First-principles data

r²SCAN+D3(BJ) predicts that orthorhombic InGaS2Se (Cmc21) has a direction-averaged hole mass m_h (harmonic mean) of 0.839 m₀. DFT (r2SCAN) gives monoclinic Rb2NaLi3H6 (C2) a direction-averaged hole mass m_h (harmonic mean) of 0.658 m₀ and a highest Gamma-point phonon wavenumber of the calculated cell of 1103 cm⁻¹. DFT (r2SCAN) gives Mg2ZrTiO6 (C2/m) a direction-averaged hole mass m_h (harmonic mean) of 1.123 m₀. WC predicts that KBaBiI6 (P312) has a direction-averaged hole mass m_h (harmonic mean) of 1.534 m₀, a Voigt–Reuss–Hill shear modulus of 2.43 GPa, a polycrystalline Young's modulus (Hill) of 6.70 GPa, an elastic modulus C11 of 15.75 GPa and an elastic modulus C12 of 11.26 GPa. DFT (r2SCAN) predicts that tetragonal Na2Ca2AsP (P-4m2) (remark: doubtful) has a direction-averaged hole mass m_h (harmonic mean) of 2.399 m₀. rVV10 predicts that BiSb3S4Se2 (Cm) (remark: doubtful: the gap is so narrow that the bands may be inverted) has a direction-averaged hole mass m_h (harmonic mean) of 0.457 m₀. DFT (PBEsol) gives triclinic CsGaBr3 (P-1) (remark: doubtful) a direction-averaged hole mass m_h (harmonic mean) of 1.279 m₀. DFT (r2SCAN) gives YSi2TaSe8 (I-4m2) a direction-averaged hole mass m_h (harmonic mean) of 0.896 m₀.